Computed values

Task: estimate the HSE06+rVV10 on r2SCAN+rVV10 geometries result for one Cr atom on a free-standing octahedral (1T) PtSe2 monolayer missing one Se atom from the upper face and a nearest Se atom from the lower face (remark: not checked against measurements; may not be converged; a trap on the path costs more to leave; leaving the opening costs more).
Answer: cross-layer diffusion barrier starting at the landing site 0.50 eV

Q: What does HSE06 ΔSCF on r2SCAN+rVV10 geometries give for a C atom (in C3H7O2Si; bonded to 3 H and Si; one of 2 alike) of the adsorbed product of the step O-SiMe2(NMe2)* + HCOOH → O-SiMe2(O2CH)* + HNMe2 (earlier: SiMe2(NMe2)2 binds at O-H and loses NMe2 as HNMe2) on α-cristobalite SiO2(101) slab with single (Q3) silanols at a coverage of 4.9 nm⁻² (coverage 0.61 per nm²) (remark: not checked against measurements; the product may have lower forms)?
A: The C 1s core-level shift with respect to C bound to 3 H and Si in gaseous bis(dimethylamino)dimethylsilane is 0.52 eV.